First-principles data

At the r2SCAN level, Bi<sub>2</sub>Zr<sub>6</sub>SbO<sub>6</sub> (Fmmm) shows an atomic volume of 16.1 Å³/atom.

At the r2SCAN+rVV10 level, the Mg-Ag-Zn compound Mg<sub>5</sub>Ag<sub>4</sub>Zn (P4/mmm) shows an atomic volume of 17.7 Å³/atom.

According to PBEsol, SnLi<sub>2</sub>S<sub>2</sub>O (P1) has an atomic volume of 17.9 Å³/atom.

According to PBEsol, the Sr-La-In compound SrLaIn (P6<sub>3</sub>/mmc) has an atomic volume of 32.9 Å³/atom.

According to PBEsol, GaBaSbF (P4/nmm) has an atomic volume of 23.9 Å³/atom.

At the MACE-MPA-0 (machine-learned potential) level, the zinc cadmium mercury telluride ZnCdHg<sub>2</sub>Te<sub>4</sub> (P-42m) shows an atomic volume of 35.1 Å³/atom.

At the r2SCAN+rVV10 level, MoOBr<sub>3</sub>Cl (P1) shows an atomic volume of 25.2 Å³/atom.

According to r2SCAN+rVV10, Ge<sub>2</sub>BiSb<sub>3</sub>Te<sub>8</sub> (Pm) has an atomic volume of 31.6 Å³/atom.

According to PBEsol, the Sc-Zr-Zn compound ScZr<sub>2</sub>Zn<sub>6</sub> (P6/mmm) has an atomic volume of 16.6 Å³/atom.

According to MACE-MPA-0 (machine-learned potential), La4In2O (I4/mmm) has an atomic volume of 29.5 Å³/atom.

According to r2SCAN, Mn<sub>4</sub>W<sub>2</sub>GeSi (P4/mmm) has an atomic volume of 12.3 Å³/atom.

According to EAM (force field), Ta3Pd (Pm-3n) has an atomic volume of 18.3 Å³/atom.